Simulation summary

formula	space group	case	method	remark	result
Si(001)-(2×1) slab with the remaining surface sites passivated by hydrogen	-	gain peak (mostly the Si-H stretch of SiH bonded to Ge and two Si) in the infrared difference spectrum (after less before, reacting groups only, field normal to the surface, 20 cm-1 line width) of the step Cl* + H* → HCl(g) (with one atom from each of two neighbouring top atoms that aren't dimerised (SiH-Cl and GeH-H); each site atom also has an outer H), computational cell 2.4 nm² in area	r2SCAN+rVV10	the product may have lower forms	harmonic wavenumber 2161 cm-1
Mg$_2$Ni$_3$Si Laves phase	-	no grain boundaries, completely diffuse surface scattering, orientation average	r2SCAN + a Boltzmann size-effect model	not checked against measurements; its bulk resistivity comes from a calculation that missed its lab check	square-wire resistivity at 295 K (5 nm wide) 66.6 μΩ cm; square-wire resistivity at 295 K (10 nm wide) 42.3 μΩ cm; square-wire resistivity at 295 K (20 nm wide) 29.8 μΩ cm; square-wire resistivity at 295 K (50 nm wide) 22.3 μΩ cm
Ti$_2$CN	I4$_1$/amd, No. 141	vacancy-mediated tungsten diffusion, atomically ordered alloy, impurity substituting for titanium and paired with a vacant titanium site	PBEsol on r2SCAN geometries	not checked against measurements; activation energies built on it missed their lab check	migration barrier (along [100]) 4.96 eV; upper bound on the migration barrier (in all three dimensions) 5.63 eV; top of the highest hop in which the guest moves (above the lowest guest-vacancy pair) 4.96 eV
Pca2₁ HfO$_2$ with 6.25% Te on the cation sites	-	relaxed lattice parameters and positions (zero stress), one Hf$_{30}$Te$_2$O$_{64}$ SQS, no configurational averaging	DFT-LDA	not checked against measurements	mean optical permittivity 5.33
gaseous Mo(NtBu)H⁻	-	anion of: (tert-butylimido)hydridomolybdenum	ωB97M-V//ωB97X-D3(BJ)	a ground state's spin is unsure	ground-state spin multiplicity 3
pristine Co(0001)	-	C atom (bonded to H and 2 C, and to Co of the surface; one of 2 alike) of intact adsorbed pyrrole, adsorption density 1.19 nm⁻²	r2SCAN on r2SCAN+rVV10 geometries	-	Bader charge of C (ground state) -0.11 e; Bader charge of C (with the core hole, counting its charge) -1.20 e; adsorbate's gain of Bader electrons with the core hole (which overstates the charge transfer) 0.83
gaseous SiF3Cl	-	name: chlorotrifluorosilane	ωB97M-V without VV10//ωB97X-D3(BJ)	-	dipole moment 0.67 D; mean static electronic polarizability 5.33 Å³
NbAs	I4$_1$md, No. 109	unsupported 0.59-nm-thick nanosheet with (001) faces, made, thickness: 4 atomic layers, termination: asymmetric (Nb on top), top-side adsorbate: ordered N at 8.3 atoms/nm², temperature: 300 K, transport axis: in-plane <100> with the higher conductance	PBEsol + non-self-consistent spin-orbit coupling on rescaled r2SCAN geometries	not checked against measurements	ballistic conductance per width 5.99 G₀/nm; ballistic conductance per cross-sectional area 0.794 ×10¹⁵ S/m²; ratio to the bulk's ballistic conductance per area 17.1; ratio to the bulk's conductivity (at the same constant relaxation time) 13.9
bare, unpassivated (110) GaSb	-	surface Ga atom (bonded to 3 Sb; 0.8 Å below the surface's top heavy atom; one of 6 alike)	r2SCAN on r2SCAN+rVV10 geometries	-	Bader charge of Ga (ground state) 0.32 e
gaseous RuCl(OH)	-	name: chloro(hydroxo)ruthenium	ωB97X-D3(BJ)	-	harmonic wavenumber (mode 1 of 6 in ascending order) 93 cm-1; harmonic wavenumber (mode 2 of 6 in ascending order) 107 cm-1; harmonic wavenumber (mode 3 of 6 in ascending order) 387 cm-1; harmonic wavenumber (mode 4 of 6 in ascending order) 493 cm-1; harmonic wavenumber (mode 5 of 6 in ascending order) 673 cm-1; harmonic wavenumber (mode 6 of 6 in ascending order) 3927 cm-1
the reaction SiHBr* → SiBr* + H* on Si-terminated NbSi2(10-12)	-	-	r2SCAN+rVV10//rev-vdW-DF2	not checked against measurements	reaction energy (each species adsorbed separately) -0.53 eV
amorphous InGaZnO$_4$ cooled from the melt at 270 K/ps	-	In atom (bonded to 4 O; to 5 O without the defect; 2.65 Å from the defect) at an O vacancy (charge +2; the missing O was bonded to 2 In and 1 Ga; nearest metals In at 2.6 Å, In at 2.6 Å, Zn at 2.8 Å, In at 2.9 Å and Ga at 3.1 Å)	HSE06 on r2SCAN geometries	such values missed their lab check, which had only other elements; a learned potential made the glass	quadrupole coupling C_Q of ¹¹⁵In 559 MHz
CH3 adsorbed on Ru(0001) precovered with 1.3 PhEt per nm²	-	1.59 nm² cell, PhEt: ethylbenzene	RPBE//rev-vdW-DF2	the same calculation in rev-vdW-DF2 missed its lab check on clean surfaces	adsorption energy (negative if bound) -1.60 eV
amorphous In-Ga-Zn oxide (In:Ga:Zn = 3:1:1)	-	In atom (bonded to 5 O and 1 H; to 5 O without the defect; 1.79 Å from the defect) at interstitial H (charge -1; as H on metal; nearest metals Ga at 1.7 Å, In at 1.8 Å, Zn at 2.7 Å, In at 3.2 Å and In at 3.3 Å)	HSE06 on r2SCAN geometries	such values missed their lab check, which had only other elements; a learned potential made the glass; usually not the lowest form at this charge	quadrupole coupling C_Q of ¹¹⁵In -278 MHz
amorphous SiO$_2$ with 4.1 OH/nm²	-	MoOCl4 adsorbed, 1.45 nm² surface unit cell, gas-phase pressure of 10 Pa	transition-state theory on ωB97M-V//r2SCAN+rVV10	not checked against measurements; one patch of a glass that a learned potential made; the slab has a lower form	log10 of the equilibrium fractional coverage by the intact molecule, ignoring reactions (250 °C) -4.7
Mo	Im-3m, No. 229	hop of a single Zr impurity into an adjacent Mo vacancy, jump vector (0.5, 0.5, 0.5) in fractional coordinates, jump length 2.73 Å	r2SCAN meta-GGA	not checked against measurements	energy barrier 0.85 eV
P at the Σ = 9 (221)[1-10] symmetric tilt grain boundary in fcc Rh	-	interstitial site, solute coverage 4.62 atoms/nm²	r2SCAN meta-GGA	-	shortest P-Rh distance 2.24 Å; shortest P-P distance 2.69 Å; Bader charge of the P solute 0.18 e; expansion normal to the boundary, relative to the clean one 0.41 Å
initially bare Al(110), after adsorbing 2.2 S per nm²	-	removal of one surface atom as Al(g), 0.90 nm² cell	r2SCAN+rVV10	not checked against measurements; an upper bound	removal energy (at the easiest site found, with any ligands taken from the surface) 3.84 eV
reaction ScCp2Cl* + Al(N(CH3)2)2* → ScCp2* + Al(N(CH3)2)2Cl* on Al/Sc-terminated Al3Sc(111)	-	-	optB88-vdW//rev-vdW-DF2	this method puts whole depositions too far uphill	reaction energy (each species adsorbed separately) -0.01 eV
gas-phase dissociative ionization e⁻ + ZrMeF → ZrF⁺ + CH3 + 2 e⁻	-	-	B2GP-PLYP-D3(BJ)//ωB97X-D3(BJ)	not checked against measurements; a ground state's spin is unsure	thermochemical threshold energy at 0 K 9.62 eV
wurtzite AlN alloyed with Zn and Hf at 4.17% and 4.17% of the cation sites, respectively	-	relaxed lattice parameters and positions (zero stress), one Al$_{44}$Zn$_2$Hf$_2$N$_{48}$ SQS, no configurational averaging	HSE06 hybrid DFT	this method missed its lab check	calculated band gap (counting any defect levels) 5.00 eV
Al$_2$O$_3$ (amorphous, bare surface)	-	reaction MoF6 → MoF5* + F*, 1.11 nm² surface unit cell, gas-phase pressure of 10 Pa	transition-state theory on optB88-vdW//r2SCAN+rVV10	r2SCAN+rVV10 missed its lab check on sticking probabilities; a higher saddle may lie on the way; one patch of a glass that a learned potential made; the adsorbed molecule has a nearly broken bond	log10 of the rate constant of the reaction from the adsorbed state in s⁻¹ (250 °C) 12.5
reaction Ir(NH$_3$)(g) + e⁻ → Ir(g) + NH$_3$⁺(g) + 2e⁻	-	-	B2GP-PLYP-D3(BJ)//ωB97X-D3(BJ)	not checked against measurements; spin-contaminated	thermochemical threshold energy at 0 K 11.04 eV
rearranged OH-terminated amorphous Ta$_2$O$_5$ after adsorption of 4.7 HF/nm²	-	removal of one surface atom as TaF5(g), periodic surface cell, 1.27 nm² in area	r2SCAN+rVV10	not checked against measurements; a rebuilt layer, which a real surface needn't reach; an upper bound; one patch of a glass that a learned potential made	removal energy (at the easiest site found, with any ligands taken from the surface) 4.81 eV
PdAl	P2$_1$3, No. 198	no grain boundaries, completely diffuse surface scattering, orientation average	r2SCAN + a Boltzmann size-effect model	not checked against measurements; its bulk resistivity comes from a calculation that missed its lab check; leaves out conduction by topological surface states	square-wire resistivity at 295 K (5 nm wide) 49.3 μΩ cm; square-wire resistivity at 295 K (10 nm wide) 31.3 μΩ cm; square-wire resistivity at 295 K (20 nm wide) 22.0 μΩ cm; square-wire resistivity at 295 K (50 nm wide) 16.4 μΩ cm
gas-phase reaction Si(CH3)2(N(CH3)2)2 + cyclo[NHSiH2NHSiH2] → Si(CH3)2(N(CH3)2)(NHSiH2NHSiH2N(CH3)2)	-	second reactant: a molecular model of a silazane ring of two Si; surface modeled: silicon nitride	PW6B95-D3(BJ)//ωB97X-D3(BJ)	not checked against measurements; a structure keeps a stray imaginary mode	reaction enthalpy at 298 K -110.7 kJ/mol
S + Hg system (two neutral atoms in free space)	-	lowest state found, a positive value means Hg is the positive end of the dipole	scalar-relativistic r2SCAN	-	dipole moment (0.3 Å apart) 4.54 D; dipole moment (0.35 Å apart) 4.88 D; dipole moment (0.4 Å apart) 5.07 D; dipole moment (0.45 Å apart) 4.93 D; dipole moment (0.5 Å apart) 4.41 D; dipole moment (0.6 Å apart) 2.51 D
bare Si(001)-2×1 surface with one Ge atom buried just below the reaction site	-	reaction Si2H6(g) → Si2H5* + H* (dissociative adsorption) at the two atoms of one dimer (bare Si and bare Si), slab model with a 2.36 nm² lateral cell	r2SCAN+rVV10	-	length of the new Si-Si bond in the product 2.34 Å; length of the new H-Si bond in the product 1.49 Å
bare W(110)	-	inhibitor layer of (diethylamino)trimethylsilane (bound by SiMe3(NEt2) → SiC7H18N* + ½ H2), 1.48 nm² cell, 0.7 molecules per nm²	r2SCAN+rVV10	-	mean length of the Si-W bonds to the surface 3.15 Å; mean length of the C-W bonds to the surface 2.36 Å; mean length of the N-W bonds to the surface 2.45 Å; mean Bader charge of a molecule's largest adsorbed fragment -0.62 e; change in the cell's dipole moment from the uninhibited surface (positive if its positive end points outward) 1.02 e Å
the gas-phase dissociative electron attachment e⁻ + GaF3(CO) → GaF2(CO)⁻ (as loosely held pieces) + F	-	-	r2SCAN-D4//ωB97X-D3(BJ)	not checked against measurements	thermochemical threshold energy at 0 K 2.64 eV
NMe3 adsorbed on bare RuAl(110)	-	coverage 1.00 per nm², intact	r2SCAN+rVV10	-	deformation energy of the surface 0.13 eV; deformation energy of the adsorbate 0.08 eV; interaction energy of the deformed adsorbate and surface -1.47 eV; nonlocal dispersion term of the adsorption energy -0.40 eV
a 4-atom Ti cluster on a free monolayer of MoS2, with one top S in 16 missing	-	lowest flat-lying form	r2SCAN+rVV10	the flat form isn't level	shortest Ti-Ti distance within the cluster 2.47 Å; shortest distance to a surface S atom 2.29 Å; net Bader charge on the cluster 2.99 e; net Hirshfeld spin moment on the cluster 1.7 μB; adhesion energy against the free cluster frozen in this shape (positive if bound) 9.83 eV